We ran r2SCAN+rVV10 on the reaction Ge-Ge + H2 → Ge-H + H-Ge of one molecule with one Ge-Ge bond in glassy GeSe (at one 2.52 Å bond picked as typical, with the attacked Ge bonded to 4 Ge, and the leaving Ge to 2 Se and 2 Ge at angles of 85°, 114° and 120° to the bond, in the product) (remark: a learned potential made the glass; other bonds change too) and found that its Ge(attacked)–Ge(leaving) distance is 3.76 angstrom, its Ge–H distance (attacked atom to the molecule's attacking atom) is 1.54 angstrom, its H···H distance (attacking atom of the molecule to transferred atom) is 2.04 angstrom and its distance between the leaving Ge and the transferred H is 1.55 angstrom.